Calculated properties

diffusion of the pair of substitutional Sb and a vacancy on Si sites along the (103)[010] symmetric tilt grain boundary in C11b WSi2; PBEsol (remark: not checked against measurements); segregation energy referenced to the identical defect in bulk WSi₂ (negative values favor segregation): -1.07 eV
diffusion of the Si self-interstitial along the coincidence interface of tetragonal WSi2(110) with Si-terminated 3C-SiC(111), matched at 4:9 surface cells, rotated by 0.2°, SiC strained by -1.7% and -2.5%; PBEsol (remark: the same calculation in r2SCAN missed its lab check; an idealized interface); segregation energy referenced to the identical defect in bulk WSi₂ (negative values favor segregation): -3.44 eV
diffusion of the Si self-interstitial along the coincidence interface of tetragonal WSi2(110) with N-terminated TiN(111), matched at 4:9 surface cells, rotated by 0.2°, TiN strained by 1.2% and 0.4%; r2SCAN (remark: this method missed its lab check; an idealized interface); segregation energy referenced to the identical defect in bulk WSi₂ (negative values favor segregation): -5.88 eV